DFT results

crystal & space group & system & theory & remark & result \\
\hline
TiRu3P2 & Pmc21 & (010) surface, 6.8 Å film & r2SCAN+D3(BJ) & doubtful: the average over energy may be far from the value at the Fermi level itself, and can even change the other way & density of states within about 0.2 eV of the Fermi level 0.550 states/eV per atom \\
rhombohedral RbZn$_{2}$BO$_{3}$Cl$_{2}$ & R32, no. 155 & Hg atom occupying a B lattice site (Hg$_{\mathrm{B}}$), 1 in 4 & WC & - & net spin moment of the cell 1 μB; largest spin moment on one atom 0.286 μB \\
trigonal ScInN$_{2}$ & P3m1, no. 156 & (11$\bar{2}$0) facet, 5.3 Å film & DFT-HSE06 & - & surface energy 1.60 J/m² \\
Nb3AsP2 & Fdd2 & (100) surface, 7.1 Å film & DFT-PBEsol & - & surface energy 2.37 J/m² \\
monoclinic Pb$_{3}$CdSnTe$_{5}$ & Cm, no. 8 & (010) facet, 9.0 Å film & DFT-PBEsol & - & computed smallest direct gap 0.896 eV \\
Rh2PtIn & I4/mmm & (100) surface, 8.0 Å film & DFT-r2SCAN & - & work function 4.89 eV \\
delta′-NbN & P6$_{3}$/mmc, no. 194 & - & DFT-HSE06 & - & density of states within about 0.4 eV of the Fermi level 0.147 states/eV per atom \\
sphalerite-type CdSe & - & Sc atom occupying a Cd lattice site (Sc$_{\mathrm{Cd}}$), 1 in 16 & DFT-r2SCAN & - & lattice constant a 6.154 Å; change in volume per atom 1.026 % \\
monoclinic Sn$_{2}$PtS$_{6}$ & C2/m, no. 12 & - & r2SCAN+D3(BJ) & - & lattice constant a 13.12 Å; lattice constant b 3.623 Å; lattice constant c 8.419 Å \\
Zr$_{2}$TaFe & - & (110) slab, about 9 Å thick & DFT-r2SCAN & doubtful & work function 4.02 eV \\
rock-salt CaO & - & Si atom occupying an O lattice site (Si$_{\mathrm{O}}$), 1 in 16 & MS1 & - & net spin moment of the cell 2 μB; largest spin moment on one atom 0.512 μB \\
marcasite-type PtBi$_{2}$ & - & (100) facet, 11.2 Å film & DFT-r2SCAN & - & mean distance to the nearest neighbour 2.704 Å; distance between the film's outermost nuclei 10.74 Å; shortest distance between two atoms 2.654 Å \\